compound & symmetry & theory & result \\
\hline
ZnAuNb$_{2}$ & #11 & DFT-r2SCAN & bulk resistivity times mean free path along the axis where the product is largest 17.2 ×10⁻¹⁶ Ω m² \\
Ti6GaC & R-3 & DFT-r2SCAN & bulk resistivity times mean free path along the axis where the product is largest 29.2 ×10⁻¹⁶ Ω m²; current spin polarisation P 24 % \\
InNi$_{12}$Mn$_{3}$ & #123 & DFT-r2SCAN & bulk resistivity times mean free path along the axis where the product is largest 18.9 ×10⁻¹⁶ Ω m²; current spin polarisation P 49 % \\
Bi$_{4}$AgS$_{7}$ & #8 & r²SCAN+rVV10 & bulk resistivity times mean free path along the axis where the product is largest 206 ×10⁻¹⁶ Ω m² \\
GaCu$_{5}$P & #123 & DFT-r2SCAN & bulk resistivity times mean free path along the axis where the product is largest 11.5 ×10⁻¹⁶ Ω m² \\
Au6In & P4/mmm & DFT-r2SCAN & bulk resistivity times mean free path along the axis where the product is largest 13.7 ×10⁻¹⁶ Ω m² \\
RuMg$_{2}$La & #62 & DFT-r2SCAN & bulk resistivity times mean free path along the axis where the product is largest 31.3 ×10⁻¹⁶ Ω m² \\
Hf$_{4}$C$_{2}$Sb & #63 & DFT-r2SCAN & bulk resistivity times mean free path along the axis where the product is largest 54.2 ×10⁻¹⁶ Ω m² \\
Al$_{2}$Ta$_{2}$Hf & #127 & DFT-r2SCAN & bulk resistivity times mean free path along the axis where the product is largest 38.4 ×10⁻¹⁶ Ω m² \\
Y$_{4}$GeSbTe$_{2}$ & #10 & r²SCAN+rVV10 & bulk resistivity times mean free path along the axis where the product is largest 31.1 ×10⁻¹⁶ Ω m² \\
CaSc3Pt4 & P4/mmm & DFT-r2SCAN & bulk resistivity times mean free path along the axis where the product is largest 13.9 ×10⁻¹⁶ Ω m² \\
AlRh$_{3}$Mg$_{2}$ & #65 & DFT-r2SCAN & bulk resistivity times mean free path along the axis where the product is largest 10.7 ×10⁻¹⁶ Ω m² \\
CaMg3Au2 & Pmc21 & DFT-r2SCAN & bulk resistivity times mean free path along the axis where the product is largest 16.6 ×10⁻¹⁶ Ω m² \\
Zn$_{3}$Nb$_{2}$Ti$_{3}$ & #71 & DFT-r2SCAN & bulk resistivity times mean free path along the axis where the product is largest 39.5 ×10⁻¹⁶ Ω m² \\
Pd$_{2}$Fe$_{2}$Zr$_{2}$HfAs$_{4}$ & #6 & DFT-r2SCAN & bulk resistivity times mean free path along the axis where the product is largest 171 ×10⁻¹⁶ Ω m²; current spin polarisation P -26 % \\
In$_{2}$Zr$_{3}$Sc$_{3}$ & #47 & DFT-r2SCAN & bulk resistivity times mean free path along the axis where the product is largest 47.8 ×10⁻¹⁶ Ω m² \\